Crystal & Space group & Case & Theory & Remark & Substitution energy [eV] \\
\hline
ordered Nb$_2$In$_{0.5}$Ga$_{0.5}$B & P$\bar{6}$m2 & Ge replacing In (Ge$_{\mathrm{In}}$), sublattice concentration 1/4 & r2SCAN+rVV10 & - & -0.11 \\
intermetallic Sc$_2$RuNi & Fm$\bar{3}$m & Lu replacing Sc (Lu$_{\mathrm{Sc}}$), sublattice concentration 1/16 & r2SCAN+SOC & - & 0.27 \\
ZnSnPSb & I2$_1$2$_1$2$_1$ & Pb replacing Sn (Pb$_{\mathrm{Sn}}$), sublattice concentration 1/8 & SCAN+rVV10 & doubtful: it includes the strain energy of another functional's geometry & 0.44 \\
intermetallic Zr$_5$Ga$_4$ & P6$_3$/mcm & Hf replacing Zr (Hf$_{\mathrm{Zr}}$) (14-fold site), sublattice concentration 1/20 & DFT (PBEsol) & - & 0.19 \\
Cu3Au-type PtNi$_3$ & - & Cu replacing Pt (Cu$_{\mathrm{Pt}}$), sublattice concentration 1/8 & SevenNet-l3i5 (machine-learned potential) & - & 0.70 \\
zinc indium selenide Zn$_3$In$_2$Se$_6$ & R3 & Sb replacing Se (Sb$_{\mathrm{Se}}$) (site 1 of 4), sublattice concentration 1/18 & HSE06 hybrid DFT & doubtful: it includes the strain energy of another functional's geometry & 2.57 \\
potassium lead oxide K$_2$Pb$_2$O$_3$ & I2$_1$3 & F replacing O (F$_{\mathrm{O}}$), sublattice concentration 1/12 & optPBE-vdW & doubtful: it includes the strain energy of another functional's geometry & -0.66 \\
purple gold (AuAl$_2$) & - & Ge replacing Au (Ge$_{\mathrm{Au}}$), sublattice concentration 1/8 & r2SCAN meta-GGA & - & 1.45 \\
intermetallic Ca$_3$PdAg$_2$ & P4/mmm & Au replacing Pd (Au$_{\mathrm{Pd}}$), sublattice concentration 1/4 & HSE06 hybrid DFT & - & 0.09 \\
lutetium pyrosilicate & C2/m & Ir replacing Lu (Ir$_{\mathrm{Lu}}$), sublattice concentration 1/6 & DFT (PBEsol) & - & 9.55 \\
Sr2Cu3O5 & Cmmm & S substituting for O (site 2 of 3), 1 in 20 & MACE-MPA-0 (machine-learned potential) & - & 2.44 \\
barium hafnium sulfide & Cmmm & I replacing S (I$_{\mathrm{S}}$) (6-fold site), sublattice concentration 1/18 & WC & doubtful: it includes the strain energy of another functional's geometry & 1.14 \\
calcium rhodium gallium germanide CaRh$_3$GaGe & P$\bar{6}$m2 & Li replacing Ga (Li$_{\mathrm{Ga}}$), sublattice concentration 1/6 & HSE06 hybrid DFT & - & 1.88 \\
Ti3Al & P63/mmc & Zn substituting for Ti, 1 in 18 & DFT (PBEsol) & - & 0.29 \\
SnGe$_6$S$_3$Te$_4$ & Cm & I replacing S (I$_{\mathrm{S}}$) (next to 3 Ge), sublattice concentration 1/6 & vdW-DF2 & doubtful: it includes the strain energy of another functional's geometry & 0.95 \\
Cd$_3$Se$_2$Te & Fdd2 & P replacing Se (P$_{\mathrm{Se}}$) (site 2 of 3), sublattice concentration 1/8 & r2SCAN meta-GGA & - & 2.17 \\